Relaxed structures from a DFT study of interstitial B at the threading edge (a-type) dislocation in SiC (P63mc)

They can include metastable forms and reference structures, such as a clean host or a free molecule. Learned potentials proposed many of the starting structures, and made any amorphous part.

The defect in the perfect supercell (BC240Si240, charge +1), relaxed in r2SCAN:
481
Lattice="15.3883 -15.992 0 15.3883 15.992 0 0 0 10.0766" pbc="T T T"
Si 13.852 -13.313 0.009
Si 12.306 -10.65 0.006
Si 15.351 -10.558 0.02
Si 18.505 -10.557 0.02
Si 10.772 -7.99 0.002
Si 13.836 -7.955 0.009
Si 16.928 -7.955 0.013
Si 20.02 -7.954 0.009
Si 23.084 -7.99 0.002
Si 12.307 -5.314 0.003
Si 15.387 -5.31 0.006
Si 18.468 -5.31 0.006
Si 21.549 -5.314 0.003
Si 13.849 -2.655 0.001
Si 16.928 -2.654 0.002
Si 20.006 -2.655 0.001
Si 15.388 0.004 0
Si 18.467 0.004 0
Si 4.615 2.679 0.009
Si 7.694 2.666 -0.001
Si 26.162 2.666 -0.001
Si 6.161 5.342 0.006
Si 9.232 5.328 0
Si 24.624 5.328 0
Si 16.929 -12.845 0.186
C 13.854 -13.318 1.891
C 12.314 -10.655 1.894
C 15.387 -10.625 1.913
C 18.469 -10.625 1.913
C 7.7 -8.002 1.887
C 10.774 -7.993 1.89
C 13.846 -7.975 1.898
C 16.928 -7.972 1.902
C 20.009 -7.975 1.898
C 23.081 -7.993 1.89
C 6.162 -5.343 1.883
C 9.236 -5.331 1.887
C 12.309 -5.32 1.891
C 15.388 -5.315 1.894
C 18.468 -5.315 1.894
C 21.546 -5.32 1.891
C 24.62 -5.331 1.887
C 4.625 -2.684 1.879
C 7.697 -2.669 1.883
C 10.771 -2.661 1.887
C 13.849 -2.657 1.89
C 16.928 -2.656 1.891
C 20.007 -2.657 1.89
C 23.084 -2.661 1.887
C 26.159 -2.669 1.883
C 0.009 -0.003 1.861
C 3.069 -0.003 1.861
C 6.154 0 1.876
C 9.231 0.001 1.884
C 12.309 0.003 1.887
C 15.388 0.005 1.888
C 18.468 0.005 1.888
C 21.547 0.003 1.887
C 24.625 0.001 1.884
C 27.701 0 1.876
C 4.614 2.674 1.89
C 7.689 2.666 1.888
C 10.768 2.665 1.887
C 13.848 2.665 1.887
C 16.928 2.665 1.887
C 20.008 2.665 1.887
C 23.088 2.665 1.887
C 26.166 2.666 1.888
C 6.153 5.337 1.894
C 9.229 5.329 1.889
C 12.308 5.327 1.886
C 15.388 5.326 1.885
C 18.468 5.326 1.885
C 21.548 5.327 1.886
C 24.627 5.329 1.889
C 10.768 7.99 1.887
C 13.847 7.987 1.884
C 16.928 7.986 1.883
C 20.009 7.987 1.884
C 12.305 10.649 1.883
C 15.386 10.647 1.879
C 18.469 10.647 1.879
C 13.842 13.308 1.879
C 16.928 13.307 1.871
C 16.928 -13.232 1.999
Si 15.385 -14.199 2.517
Si 13.85 -11.533 2.531
Si 9.237 -8.886 2.52
Si 12.312 -8.874 2.525
Si 21.544 -8.874 2.525
Si 15.384 -8.847 2.539
Si 18.471 -8.847 2.539
Si 7.702 -6.227 2.518
Si 10.775 -6.215 2.521
Si 13.848 -6.199 2.527
Si 16.928 -6.195 2.529
Si 20.008 -6.199 2.527
Si 23.081 -6.215 2.521
Si 6.167 -3.569 2.516
Si 9.238 -3.555 2.517
Si 24.618 -3.555 2.517
Si 12.311 -3.545 2.521
Si 15.389 -3.54 2.523
Si 18.467 -3.54 2.523
Si 21.544 -3.545 2.521
Si 1.539 -0.913 2.497
Si 4.632 -0.906 2.502
Si 7.698 -0.892 2.513
Si 10.772 -0.886 2.518
Si 13.849 -0.882 2.52
Si 16.928 -0.88 2.52
Si 20.006 -0.882 2.52
Si 23.083 -0.886 2.518
Si 26.157 -0.893 2.513
Si 29.224 -0.906 2.502
Si 3.082 1.793 2.517
Si 6.156 1.777 2.518
Si 9.232 1.777 2.518
Si 12.309 1.779 2.518
Si 15.388 1.78 2.519
Si 18.468 1.78 2.519
Si 21.546 1.779 2.518
Si 24.624 1.777 2.518
Si 27.699 1.777 2.518
Si 7.693 4.444 2.522
Si 10.77 4.441 2.519
Si 13.848 4.44 2.518
Si 16.928 4.44 2.517
Si 20.008 4.44 2.518
Si 23.086 4.441 2.519
Si 26.163 4.444 2.522
Si 4.617 4.459 2.531
Si 9.23 7.106 2.52
Si 12.307 7.101 2.517
Si 15.387 7.1 2.515
Si 18.468 7.1 2.515
Si 21.548 7.101 2.517
Si 10.766 9.765 2.517
Si 13.845 9.761 2.514
Si 16.928 9.759 2.512
Si 20.011 9.761 2.514
Si 12.3 12.423 2.516
Si 15.384 12.419 2.509
Si 18.471 12.419 2.509
Si 16.928 -11.47 2.608
C 15.39 -14.222 4.41
C 13.857 -11.545 4.425
C 9.24 -8.887 4.414
C 12.316 -8.88 4.42
C 15.389 -8.867 4.43
C 18.467 -8.867 4.43
C 21.54 -8.88 4.42
C 7.701 -6.226 4.411
C 10.776 -6.217 4.415
C 13.851 -6.207 4.42
C 16.928 -6.204 4.423
C 20.005 -6.207 4.42
C 23.079 -6.217 4.415
C 6.165 -3.566 4.407
C 9.237 -3.555 4.411
C 24.619 -3.555 4.411
C 12.311 -3.547 4.415
C 15.389 -3.543 4.417
C 18.467 -3.543 4.417
C 21.544 -3.547 4.415
C 1.54 -0.901 4.386
C 4.63 -0.906 4.385
C 7.696 -0.892 4.407
C 10.771 -0.886 4.412
C 13.849 -0.883 4.414
C 16.928 -0.881 4.415
C 20.007 -0.882 4.414
C 23.085 -0.886 4.412
C 26.16 -0.892 4.407
C 29.226 -0.906 4.385
C 3.078 1.77 4.41
C 6.15 1.775 4.413
C 9.229 1.777 4.412
C 12.308 1.779 4.413
C 15.388 1.78 4.413
C 18.468 1.78 4.413
C 21.548 1.779 4.413
C 24.627 1.777 4.412
C 27.706 1.775 4.414
C 4.61 4.447 4.425
C 7.689 4.442 4.416
C 10.768 4.441 4.413
C 13.847 4.441 4.412
C 16.928 4.441 4.411
C 20.008 4.441 4.412
C 23.088 4.441 4.413
C 26.167 4.442 4.416
C 9.228 7.105 4.414
C 12.307 7.103 4.411
C 15.387 7.103 4.41
C 18.468 7.103 4.41
C 21.549 7.103 4.411
C 10.766 9.766 4.411
C 13.846 9.765 4.408
C 16.928 9.764 4.407
C 20.01 9.765 4.408
C 12.303 12.426 4.407
C 15.387 12.427 4.403
C 18.469 12.427 4.403
C 16.928 -11.523 4.478
Si 13.851 -13.324 5.04
Si 16.928 -13.327 5.044
Si 12.312 -10.655 5.044
Si 7.699 -8.002 5.036
Si 10.774 -7.993 5.04
Si 13.847 -7.98 5.047
Si 20.008 -7.98 5.046
Si 23.082 -7.993 5.04
Si 6.163 -5.343 5.032
Si 9.237 -5.332 5.036
Si 12.311 -5.322 5.041
Si 15.388 -5.316 5.044
Si 18.467 -5.316 5.044
Si 21.545 -5.322 5.041
Si 24.619 -5.332 5.036
Si 4.626 -2.685 5.021
Si 7.699 -2.671 5.032
Si 10.773 -2.662 5.037
Si 13.85 -2.657 5.04
Si 16.928 -2.655 5.04
Si 20.006 -2.657 5.04
Si 23.082 -2.662 5.037
Si 26.156 -2.671 5.032
Si 3.097 -0.024 4.988
Si 6.16 -0.006 5.027
Si 9.234 0 5.034
Si 12.31 0.003 5.037
Si 15.388 0.005 5.038
Si 18.467 0.005 5.038
Si 21.545 0.003 5.037
Si 24.622 0 5.034
Si 27.695 -0.006 5.027
Si 4.616 2.668 5.04
Si 7.693 2.666 5.037
Si 10.77 2.666 5.037
Si 13.848 2.666 5.036
Si 16.928 2.666 5.036
Si 20.007 2.666 5.036
Si 23.086 2.666 5.037
Si 26.163 2.666 5.037
Si 6.156 5.337 5.044
Si 9.231 5.33 5.038
Si 12.309 5.327 5.036
Si 15.388 5.326 5.035
Si 18.468 5.326 5.035
Si 21.547 5.327 5.036
Si 24.625 5.33 5.038
Si 10.768 7.99 5.036
Si 13.847 7.987 5.034
Si 16.928 7.986 5.032
Si 20.008 7.987 5.034
Si 12.305 10.649 5.032
Si 15.387 10.647 5.029
Si 18.469 10.647 5.029
Si 13.841 13.307 5.021
Si 16.928 13.31 5.022
Si 15.37 15.968 4.988
Si 15.381 -10.637 5.066
Si 18.474 -10.637 5.066
Si 16.928 -7.975 5.051
C 13.859 -13.325 6.936
C 12.316 -10.657 6.934
C 15.389 -10.648 6.948
C 18.467 -10.647 6.948
C 7.701 -8.003 6.924
C 10.776 -7.994 6.929
C 13.85 -7.983 6.934
C 16.928 -7.98 6.939
C 20.006 -7.983 6.934
C 23.08 -7.994 6.929
C 6.165 -5.345 6.919
C 9.237 -5.333 6.925
C 12.311 -5.323 6.928
C 15.388 -5.319 6.932
C 18.467 -5.319 6.932
C 21.544 -5.323 6.928
C 24.619 -5.333 6.925
C 4.63 -2.69 6.909
C 7.698 -2.671 6.921
C 10.772 -2.663 6.925
C 13.849 -2.659 6.928
C 16.928 -2.657 6.929
C 20.006 -2.659 6.928
C 23.083 -2.663 6.925
C 26.157 -2.671 6.921
C 3.116 -0.042 6.861
C 6.156 -0.008 6.918
C 9.231 -0.001 6.923
C 12.309 0.002 6.925
C 15.388 0.004 6.926
C 18.468 0.004 6.926
C 21.547 0.002 6.925
C 24.625 -0.001 6.923
C 27.7 -0.008 6.918
C 4.609 2.667 6.936
C 7.689 2.665 6.925
C 10.768 2.665 6.925
C 13.848 2.665 6.925
C 16.928 2.665 6.925
C 20.008 2.665 6.925
C 23.088 2.665 6.925
C 26.167 2.665 6.926
C 6.152 5.335 6.934
C 9.228 5.328 6.926
C 12.307 5.326 6.924
C 15.387 5.326 6.923
C 18.468 5.326 6.923
C 21.549 5.326 6.924
C 24.627 5.329 6.926
C 10.767 7.989 6.924
C 13.846 7.987 6.922
C 16.928 7.986 6.921
C 20.009 7.987 6.922
C 12.303 10.647 6.919
C 15.386 10.647 6.918
C 18.47 10.647 6.918
C 13.837 13.302 6.909
C 16.928 13.31 6.917
C 15.351 15.95 6.862
C 16.928 -13.361 6.969
Si 1.54 0.773 7.377
Si 4.627 -4.469 7.546
Si 3.096 -1.82 7.535
Si 6.161 -1.79 7.548
Si 27.695 -1.79 7.548
Si 4.62 0.881 7.534
Si 29.236 0.881 7.534
Si 13.84 11.523 7.547
Si 16.928 11.524 7.546
Si 15.371 14.172 7.535
Si 12.311 -12.435 7.561
Si 15.387 -12.422 7.573
Si 18.469 -12.422 7.572
Si 10.772 -9.77 7.561
Si 13.843 -9.754 7.569
Si 20.013 -9.753 7.569
Si 16.928 -9.75 7.572
Si 9.235 -7.109 7.557
Si 12.308 -7.096 7.562
Si 15.387 -7.09 7.566
Si 18.469 -7.09 7.566
Si 21.548 -7.096 7.562
Si 7.699 -4.45 7.553
Si 10.772 -4.438 7.558
Si 13.848 -4.432 7.561
Si 16.928 -4.43 7.562
Si 20.007 -4.432 7.561
Si 23.084 -4.438 7.558
Si 26.157 -4.45 7.553
Si 9.235 -1.778 7.554
Si 12.31 -1.773 7.557
Si 15.388 -1.77 7.559
Si 18.467 -1.77 7.559
Si 21.545 -1.773 7.557
Si 24.621 -1.778 7.554
Si 7.695 0.887 7.551
Si 10.771 0.889 7.555
Si 13.849 0.89 7.557
Si 16.928 0.89 7.557
Si 20.007 0.89 7.557
Si 23.085 0.889 7.555
Si 26.16 0.887 7.551
Si 6.156 3.557 7.56
Si 9.231 3.553 7.557
Si 12.309 3.551 7.556
Si 15.388 3.55 7.556
Si 18.468 3.55 7.556
Si 21.547 3.551 7.556
Si 24.625 3.553 7.557
Si 7.696 6.222 7.561
Si 10.769 6.214 7.556
Si 13.848 6.211 7.555
Si 16.928 6.21 7.554
Si 20.008 6.211 7.555
Si 23.086 6.214 7.556
Si 9.232 8.883 7.557
Si 12.306 8.871 7.554
Si 15.387 8.868 7.551
Si 18.468 8.868 7.552
Si 21.55 8.871 7.554
C 1.538 0.201 9.164
C 4.636 -4.492 9.441
C 7.697 -4.449 9.448
C 26.158 -4.449 9.448
C 3.132 -1.898 9.438
C 6.16 -1.788 9.444
C 9.233 -1.776 9.448
C 24.622 -1.776 9.448
C 27.695 -1.789 9.444
C 4.596 0.883 9.435
C 7.689 0.889 9.445
C 10.768 0.889 9.45
C 23.087 0.889 9.45
C 26.166 0.889 9.445
C 29.259 0.883 9.436
C 15.388 3.549 9.45
C 18.468 3.549 9.45
C 13.847 6.208 9.449
C 16.928 6.207 9.448
C 20.008 6.208 9.449
C 12.303 8.863 9.448
C 15.386 8.862 9.446
C 18.469 8.862 9.446
C 21.553 8.863 9.448
C 13.831 11.499 9.441
C 16.928 11.508 9.44
C 15.334 14.093 9.438
C 12.317 -12.436 9.455
C 15.335 -12.315 9.471
C 18.522 -12.314 9.47
C 10.772 -9.77 9.455
C 13.823 -9.72 9.462
C 16.928 -9.733 9.47
C 20.034 -9.719 9.462
C 9.234 -7.109 9.452
C 12.301 -7.086 9.456
C 15.385 -7.085 9.461
C 18.471 -7.085 9.461
C 21.554 -7.086 9.456
C 10.769 -4.435 9.452
C 13.847 -4.431 9.455
C 16.928 -4.429 9.457
C 20.008 -4.431 9.455
C 23.086 -4.434 9.452
C 12.309 -1.772 9.452
C 15.388 -1.771 9.453
C 18.468 -1.771 9.453
C 21.546 -1.772 9.452
C 13.848 0.889 9.451
C 16.928 0.889 9.451
C 20.008 0.889 9.451
C 12.307 3.55 9.45
C 21.548 3.55 9.45
C 6.151 3.556 9.455
C 9.228 3.552 9.451
C 24.628 3.552 9.451
C 7.696 6.222 9.455
C 10.768 6.211 9.451
C 23.088 6.211 9.451
C 9.233 8.883 9.452
B 1.541 1.453 9.647
Si 6.172 -5.36 10.071
Si 9.237 -5.332 10.075
Si 24.618 -5.332 10.075
Si 4.66 -2.739 10.071
Si 7.704 -2.672 10.071
Si 10.773 -2.66 10.075
Si 23.082 -2.66 10.075
Si 26.151 -2.672 10.071
Si 3.188 -0.163 10.072
Si 6.165 -0.008 10.065
Si 9.233 0 10.073
Si 12.31 0.003 10.075
Si 21.546 0.003 10.075
Si 24.622 0 10.073
Si 27.691 -0.008 10.065
Si 10.77 2.664 10.075
Si 13.848 2.664 10.075
Si 16.928 2.664 10.075
Si 20.007 2.664 10.075
Si 23.086 2.664 10.075
Si 12.308 5.324 10.074
Si 15.388 5.323 10.073
Si 18.468 5.323 10.073
Si 21.547 5.324 10.074
Si 10.766 7.985 10.075
Si 13.845 7.98 10.072
Si 16.928 7.979 10.071
Si 20.01 7.98 10.072
Si 23.089 7.985 10.075
Si 12.295 10.632 10.071
Si 15.382 10.63 10.068
Si 18.474 10.63 10.068
Si 13.807 13.253 10.071
Si 16.927 13.265 10.062
Si 15.278 15.828 10.072

The defect in the perfect supercell (BC240Si240, charge +3), relaxed in r2SCAN:
481
Lattice="15.3883 -15.992 0 15.3883 15.992 0 0 0 10.0766" pbc="T T T"
Si 15.416 -15.959 0.007
Si 13.848 -13.317 0.002
Si 16.936 -13.314 0.001
Si 12.311 -10.656 0
Si 15.387 -10.658 0
Si 18.468 -10.657 0
Si 7.697 -7.996 0
Si 10.773 -7.994 0
Si 13.849 -7.994 0
Si 16.925 -7.996 0
Si 20.001 -7.997 0
Si 23.074 -7.998 0.002
Si 24.582 -5.353 0.02
Si 6.159 -5.333 0
Si 9.235 -5.332 0
Si 12.311 -5.332 0
Si 15.387 -5.332 0
Si 18.463 -5.333 0
Si 21.536 -5.336 0.002
Si 4.633 -2.664 0.001
Si 7.701 -2.667 0
Si 10.774 -2.668 0
Si 13.848 -2.668 0
Si 16.921 -2.667 0
Si 19.989 -2.664 0.001
Si 23.04 -2.657 0.007
Si 3.093 0.009 0.001
Si 6.163 0 0
Si 9.236 -0.004 0
Si 12.311 -0.005 0
Si 15.386 -0.004 0
Si 18.459 0 0
Si 21.529 0.009 0.001
Si 24.594 0.033 0.007
Si 27.699 0.046 0.019
Si 4.622 2.67 0
Si 7.695 2.661 0
Si 10.772 2.657 0
Si 13.85 2.657 0
Si 16.927 2.661 0
Si 20 2.67 0
Si 23.074 2.678 0.001
Si 26.162 2.675 0.002
Si 6.155 5.332 0
Si 9.228 5.317 0.001
Si 12.311 5.314 0.001
Si 15.393 5.317 0.001
Si 18.467 5.332 0
Si 21.543 5.335 0
Si 24.623 5.334 0
Si 10.758 7.956 0.007
Si 13.864 7.957 0.007
Si 16.936 7.994 0.002
Si 20.009 7.995 0
Si 15.427 10.64 0.019
Si 18.474 10.656 0.002
Si 16.97 13.335 0.007
Si 26.007 -2.576 0.099
Si 12.31 10.485 0.1
Si 14.003 13.416 0.1
C 13.851 -13.331 1.887
C 16.932 -13.323 1.888
C 12.311 -10.664 1.888
C 15.389 -10.663 1.888
C 18.469 -10.659 1.888
C 7.693 -7.997 1.888
C 10.772 -7.998 1.888
C 13.85 -7.998 1.888
C 16.929 -7.997 1.888
C 20.008 -7.994 1.888
C 6.154 -5.331 1.888
C 9.233 -5.332 1.888
C 12.311 -5.333 1.888
C 15.389 -5.332 1.888
C 18.468 -5.331 1.888
C 21.548 -5.328 1.887
C 24.639 -5.32 1.881
C 4.621 -2.664 1.888
C 7.696 -2.666 1.888
C 10.773 -2.667 1.888
C 13.849 -2.667 1.888
C 16.926 -2.666 1.888
C 20.001 -2.664 1.888
C 23.076 -2.661 1.889
C 26.145 -2.655 1.92
C 0.007 0.005 1.889
C 3.083 0.003 1.888
C 6.158 0 1.888
C 9.234 -0.002 1.888
C 12.311 -0.002 1.888
C 15.387 -0.002 1.888
C 18.463 0 1.888
C 21.539 0.003 1.888
C 24.615 0.005 1.889
C 27.699 -0.02 1.881
C 4.62 2.668 1.888
C 7.696 2.664 1.888
C 10.772 2.662 1.888
C 13.849 2.662 1.888
C 16.926 2.664 1.888
C 20.001 2.668 1.888
C 23.078 2.668 1.888
C 26.16 2.661 1.887
C 6.159 5.333 1.888
C 9.234 5.327 1.888
C 12.311 5.326 1.888
C 15.388 5.327 1.888
C 18.463 5.333 1.888
C 21.541 5.332 1.888
C 24.621 5.329 1.888
C 7.699 7.999 1.887
C 10.772 7.989 1.889
C 13.85 7.989 1.889
C 16.923 7.999 1.887
C 20.002 7.998 1.888
C 12.311 10.644 1.92
C 15.371 10.672 1.881
C 18.462 10.664 1.887
C 13.866 13.337 1.921
C 16.935 13.331 1.889
Si 15.398 -14.2 2.522
Si 13.851 -11.542 2.52
Si 16.931 -11.543 2.52
Si 9.234 -8.882 2.519
Si 12.311 -8.881 2.52
Si 15.388 -8.882 2.519
Si 18.465 -8.883 2.52
Si 21.539 -8.888 2.52
Si 7.698 -6.22 2.519
Si 10.773 -6.219 2.52
Si 13.849 -6.219 2.519
Si 16.924 -6.22 2.519
Si 19.998 -6.221 2.52
Si 23.069 -6.226 2.518
Si 6.164 -3.555 2.52
Si 9.237 -3.555 2.52
Si 12.311 -3.556 2.52
Si 15.385 -3.555 2.52
Si 18.457 -3.554 2.52
Si 21.526 -3.552 2.522
Si 24.589 -3.552 2.537
Si 1.556 -0.878 2.523
Si 4.627 -0.886 2.52
Si 7.699 -0.89 2.52
Si 10.773 -0.892 2.52
Si 13.848 -0.892 2.52
Si 16.922 -0.89 2.52
Si 19.995 -0.886 2.52
Si 23.066 -0.878 2.523
Si 26.143 -0.86 2.537
Si 29.255 -0.86 2.537
Si 3.086 1.784 2.52
Si 6.159 1.776 2.52
Si 9.234 1.772 2.52
Si 12.311 1.77 2.52
Si 15.388 1.772 2.52
Si 18.462 1.776 2.52
Si 21.536 1.784 2.52
Si 24.612 1.792 2.522
Si 27.699 1.794 2.518
Si 4.618 4.444 2.52
Si 7.693 4.436 2.52
Si 10.771 4.431 2.52
Si 13.851 4.431 2.52
Si 16.929 4.436 2.52
Si 20.004 4.444 2.52
Si 23.079 4.449 2.52
Si 26.16 4.45 2.52
Si 9.226 7.092 2.522
Si 12.311 7.088 2.523
Si 15.396 7.092 2.522
Si 18.471 7.104 2.52
Si 21.546 7.109 2.52
Si 10.757 9.745 2.537
Si 13.865 9.745 2.537
Si 16.941 9.766 2.518
Si 20.012 9.771 2.52
Si 12.311 12.439 2.525
Si 15.421 12.44 2.537
Si 18.484 12.44 2.522
C 15.392 -14.212 4.414
C 13.85 -11.551 4.414
C 16.93 -11.548 4.414
C 9.232 -8.885 4.414
C 12.311 -8.886 4.414
C 15.389 -8.885 4.414
C 18.468 -8.883 4.414
C 21.546 -8.883 4.414
C 7.693 -6.22 4.414
C 10.772 -6.221 4.414
C 13.85 -6.221 4.414
C 16.928 -6.22 4.414
C 20.007 -6.218 4.414
C 23.086 -6.217 4.412
C 6.157 -3.554 4.414
C 9.234 -3.555 4.414
C 12.311 -3.556 4.414
C 15.388 -3.556 4.414
C 18.465 -3.554 4.413
C 21.541 -3.552 4.414
C 24.613 -3.555 4.416
C 1.542 -0.886 4.415
C 4.619 -0.888 4.414
C 7.696 -0.89 4.414
C 10.772 -0.891 4.414
C 13.849 -0.891 4.414
C 16.926 -0.89 4.414
C 20.003 -0.888 4.414
C 23.08 -0.886 4.415
C 26.158 -0.879 4.416
C 29.241 -0.879 4.417
C 3.081 1.779 4.414
C 6.157 1.777 4.414
C 9.234 1.775 4.414
C 12.311 1.774 4.414
C 15.388 1.775 4.414
C 18.465 1.777 4.414
C 21.541 1.779 4.414
C 24.618 1.78 4.414
C 27.699 1.774 4.412
C 4.619 4.444 4.414
C 7.695 4.441 4.414
C 10.772 4.44 4.414
C 13.85 4.44 4.414
C 16.927 4.441 4.414
C 20.003 4.444 4.414
C 23.08 4.444 4.414
C 26.16 4.441 4.414
C 9.233 7.104 4.414
C 12.311 7.105 4.415
C 15.389 7.104 4.414
C 18.464 7.109 4.414
C 21.542 7.109 4.414
C 10.766 9.768 4.417
C 13.855 9.768 4.416
C 16.924 9.775 4.412
C 20.003 9.774 4.414
C 12.311 12.439 4.407
C 15.397 12.437 4.417
C 18.47 12.44 4.414
Si 13.855 -13.319 5.036
Si 16.937 -13.318 5.037
Si 12.311 -10.657 5.038
Si 15.391 -10.657 5.038
Si 18.47 -10.658 5.038
Si 7.695 -7.995 5.038
Si 10.772 -7.995 5.038
Si 13.85 -7.995 5.038
Si 16.927 -7.995 5.038
Si 20.003 -7.996 5.038
Si 6.16 -5.33 5.038
Si 9.235 -5.331 5.038
Si 12.311 -5.331 5.038
Si 15.387 -5.331 5.038
Si 18.461 -5.33 5.038
Si 21.535 -5.329 5.036
Si 24.613 -5.335 5.029
Si 4.629 -2.662 5.037
Si 7.7 -2.666 5.038
Si 10.774 -2.668 5.038
Si 13.848 -2.668 5.038
Si 16.921 -2.666 5.038
Si 19.993 -2.662 5.037
Si 23.064 -2.659 5.036
Si 26.146 -2.656 5.007
Si 0.015 0.014 5.036
Si 3.091 0.007 5.037
Si 6.163 0.001 5.038
Si 9.236 -0.003 5.038
Si 12.311 -0.005 5.038
Si 15.385 -0.003 5.038
Si 18.459 0.001 5.038
Si 21.531 0.007 5.037
Si 24.606 0.014 5.036
Si 27.699 0.011 5.029
Si 4.624 2.668 5.038
Si 7.697 2.661 5.038
Si 10.773 2.657 5.038
Si 13.849 2.657 5.038
Si 16.924 2.661 5.038
Si 19.998 2.668 5.038
Si 23.073 2.674 5.037
Si 26.155 2.673 5.036
Si 6.157 5.328 5.038
Si 9.232 5.319 5.037
Si 12.311 5.317 5.037
Si 15.389 5.319 5.037
Si 18.465 5.328 5.038
Si 21.54 5.334 5.038
Si 24.619 5.335 5.038
Si 7.692 7.989 5.036
Si 10.769 7.977 5.036
Si 13.853 7.977 5.036
Si 16.93 7.989 5.036
Si 20.007 7.996 5.038
Si 12.311 10.646 5.007
Si 15.397 10.657 5.029
Si 18.475 10.663 5.036
Si 13.864 13.336 5.007
Si 16.947 13.333 5.036
C 13.849 -13.33 6.926
C 16.93 -13.324 6.926
C 12.311 -10.664 6.926
C 15.389 -10.663 6.926
C 18.468 -10.659 6.926
C 7.693 -7.997 6.926
C 10.772 -7.998 6.926
C 13.85 -7.998 6.926
C 16.928 -7.997 6.926
C 20.008 -7.994 6.926
C 6.154 -5.331 6.926
C 9.233 -5.332 6.926
C 12.311 -5.333 6.926
C 15.389 -5.332 6.926
C 18.468 -5.331 6.926
C 21.547 -5.329 6.926
C 24.62 -5.331 6.933
C 4.619 -2.665 6.926
C 7.696 -2.667 6.926
C 10.772 -2.667 6.926
C 13.849 -2.667 6.926
C 16.926 -2.667 6.926
C 20.003 -2.665 6.926
C 23.078 -2.663 6.926
C 26.151 -2.659 6.902
C 0.004 0.004 6.926
C 3.082 0.002 6.926
C 6.158 0 6.926
C 9.234 -0.002 6.926
C 12.311 -0.002 6.926
C 15.388 -0.002 6.926
C 18.464 0 6.926
C 21.54 0.002 6.926
C 24.618 0.004 6.926
C 27.699 0.002 6.934
C 4.619 2.667 6.926
C 7.695 2.665 6.926
C 10.772 2.663 6.926
C 13.85 2.663 6.926
C 16.926 2.665 6.926
C 20.002 2.667 6.926
C 23.08 2.668 6.926
C 26.161 2.662 6.926
C 6.158 5.333 6.926
C 9.233 5.329 6.926
C 12.311 5.327 6.926
C 15.389 5.329 6.926
C 18.464 5.333 6.926
C 21.542 5.333 6.926
C 24.621 5.329 6.926
C 7.698 7.999 6.926
C 10.771 7.992 6.926
C 13.85 7.992 6.926
C 16.924 7.999 6.926
C 20.002 7.998 6.926
C 12.311 10.651 6.902
C 15.39 10.662 6.934
C 18.462 10.663 6.926
C 13.859 13.333 6.902
C 16.932 13.329 6.926
Si 23.07 -4.436 7.55
Si 26.159 -4.442 7.455
Si 24.599 -1.763 7.536
Si 27.699 -1.775 7.455
Si 12.311 8.859 7.536
Si 13.85 11.55 7.454
Si 15.412 14.229 7.536
Si 12.311 -12.432 7.556
Si 15.393 -12.433 7.556
Si 18.473 -12.433 7.557
Si 10.771 -9.77 7.557
Si 13.85 -9.77 7.557
Si 16.929 -9.771 7.557
Si 20.006 -9.772 7.557
Si 9.234 -7.107 7.558
Si 12.311 -7.107 7.558
Si 15.388 -7.107 7.558
Si 18.464 -7.108 7.557
Si 21.54 -7.109 7.555
Si 4.624 -4.441 7.556
Si 7.698 -4.443 7.558
Si 10.773 -4.443 7.558
Si 13.849 -4.443 7.558
Si 16.924 -4.443 7.557
Si 19.998 -4.441 7.556
Si 3.095 -1.77 7.555
Si 6.165 -1.776 7.557
Si 9.237 -1.779 7.558
Si 12.311 -1.78 7.558
Si 15.385 -1.779 7.558
Si 18.457 -1.776 7.557
Si 21.526 -1.77 7.555
Si 1.554 0.899 7.555
Si 4.627 0.893 7.557
Si 7.699 0.886 7.558
Si 10.773 0.883 7.558
Si 13.848 0.883 7.558
Si 16.922 0.886 7.558
Si 19.995 0.893 7.557
Si 23.068 0.899 7.555
Si 26.149 0.897 7.55
Si 29.249 0.897 7.55
Si 9.234 3.546 7.557
Si 12.311 3.543 7.557
Si 15.388 3.546 7.557
Si 6.16 3.554 7.557
Si 18.462 3.554 7.557
Si 21.537 3.559 7.557
Si 24.617 3.559 7.556
Si 7.695 6.214 7.556
Si 10.771 6.202 7.555
Si 13.851 6.202 7.555
Si 16.927 6.214 7.556
Si 20.004 6.22 7.557
Si 23.081 6.221 7.557
Si 9.232 8.872 7.55
Si 15.39 8.872 7.55
Si 18.47 8.883 7.556
Si 21.546 8.884 7.557
Si 16.94 11.556 7.55
B 12.312 12.439 9.337
C 23.109 -4.431 9.448
C 26.314 -4.352 9.436
C 27.7 -1.954 9.436
C 24.578 -1.751 9.44
C 26.164 0.861 9.449
C 29.235 0.861 9.449
C 12.311 8.836 9.44
C 9.256 8.902 9.448
C 15.366 8.902 9.449
C 13.697 11.639 9.437
C 16.902 11.561 9.449
C 15.432 14.241 9.44
C 12.311 -12.445 9.451
C 15.387 -12.447 9.451
C 18.47 -12.434 9.451
C 10.772 -9.776 9.452
C 13.85 -9.776 9.452
C 16.927 -9.776 9.452
C 20.009 -9.77 9.452
C 9.232 -7.11 9.452
C 12.311 -7.11 9.452
C 15.389 -7.11 9.452
C 18.468 -7.108 9.452
C 21.55 -7.104 9.451
C 4.608 -4.441 9.451
C 7.692 -4.443 9.452
C 10.771 -4.444 9.452
C 13.85 -4.444 9.452
C 16.93 -4.443 9.452
C 20.014 -4.44 9.451
C 3.09 -1.772 9.45
C 6.16 -1.777 9.451
C 9.235 -1.778 9.452
C 12.311 -1.779 9.452
C 15.387 -1.778 9.452
C 18.462 -1.777 9.451
C 21.532 -1.772 9.45
C 1.549 0.897 9.45
C 4.622 0.892 9.452
C 7.696 0.888 9.452
C 10.773 0.886 9.452
C 13.849 0.886 9.452
C 16.925 0.888 9.452
C 20 0.892 9.452
C 23.073 0.897 9.45
C 12.311 3.549 9.452
C 24.623 3.545 9.451
C 6.16 3.558 9.452
C 9.233 3.551 9.451
C 15.388 3.551 9.451
C 18.462 3.558 9.452
C 21.54 3.557 9.451
C 7.702 6.227 9.451
C 10.77 6.208 9.45
C 13.852 6.208 9.45
C 16.92 6.227 9.451
C 20.002 6.222 9.452
C 23.083 6.216 9.452
C 18.46 8.888 9.451
C 21.542 8.884 9.452
